Computed values

1. YNbS<sub>4</sub> (I4<sub>1</sub>/a, No. 88): r2SCAN (remark: doubtful) hole effective mass (harmonic mean over directions) 1.007 m_0
2. InScAl<sub>2</sub>N<sub>4</sub> (I-4m2, No. 119): PBEsol (remark: doubtful) hole effective mass (harmonic mean over directions) 0.575 m_0
3. Na<sub>4</sub>SrTe<sub>2</sub>F<sub>2</sub> (P4/mmm, No. 123): optB88-vdW hole effective mass (harmonic mean over directions) 1.014 m_0
4. Rb<sub>2</sub>LaYTe<sub>4</sub> (P2/m, No. 10): vdW-DF-cx hole effective mass (harmonic mean over directions) 0.392 m_0
5. YTaN<sub>2</sub>O (Fmmm, No. 69): mBEEF hole effective mass (harmonic mean over directions) 0.356 m_0
6. Bi<sub>2</sub>O<sub>2</sub>S (Pnnm, No. 58), +1.5% isotropic strain within the (100) plane: r2SCAN hole effective mass (harmonic mean over directions) 0.877 m_0, strain-induced change in total energy 3.411 meV/atom, half-trace of the in-plane stress tensor (compression negative) 2.159 GPa
7. PbTaNbV<sub>2</sub>O<sub>11</sub> (R3m, No. 160), -1% isotropic strain within the (0001) plane: r2SCAN (remark: doubtful) hole effective mass (harmonic mean over directions) 1.988 m_0
8. C<sub>2</sub>H<sub>9</sub>N<sub>11</sub>O<sub>8</sub> (C2/c, No. 15), external pressure of 1.5 GPa: r2SCAN+D3(BJ) (remark: doubtful: two programs disagree under rVV10) hole effective mass (harmonic mean over directions) 4.364 m_0